Compound; Case; Functional; Remark; Formation energy at the most stable site in charge state +1 [eV]; Formation energy at the most stable site in charge state -1 (hydride only at charge -1) [eV]; Minimum E_form over sites (q = -1, hydroxyl next to 2 trapped electrons) [eV]
H interstitial in amorphous InGaZnO4 (cooling rate 3 K/ps); 168-atom sample no. 4, Fermi level at the conduction band minimum, against ½H2; HISS; "a learned potential made the glass; not checked against measurements"; -0.57; 0.50; 0.30